## Cu3Pd2 [C2/m, No. 12]
r2SCAN results
volume: 12.9 Å³ per atom

## CoFeY2Si4 [Amm2, No. 38]
r2SCAN results
volume: 16.4 Å³ per atom